Crystal & System & Theory & Remark & Result \\
\hline
amorphous Ga-Zn oxide (Ga:Zn = 1:2) & O atom (bonded to 1 Ga and 2 Zn; 3.28 Å from the defect) at interstitial H (charge +1; as a hydroxyl; nearest metals Zn at 2.3 Å, Ga at 2.4 Å, Ga at 2.8 Å, Zn at 3.0 Å and Zn at 3.1 Å) & r²SCAN & such values missed their lab check; a learned potential made the glass; includes a lasting rearrangement of the glass & quadrupole coupling C_Q of ¹⁷O 5.28 MHz; field-gradient asymmetry η 0.24 \\
a-InGaZnO (In:Ga:Zn = 1:1:4) & O atom (bonded to 1 Ga and 2 Zn; 1.72 Å from the defect) at interstitial H (charge +1; as a hydroxyl; nearest metals Ga at 2.5 Å, Zn at 2.5 Å, Zn at 2.5 Å, Zn at 2.6 Å and Zn at 2.9 Å) & LAK on r2SCAN geometries & such values missed their lab check; a learned potential made the glass & quadrupole coupling C_Q of ¹⁷O -3.33 MHz \\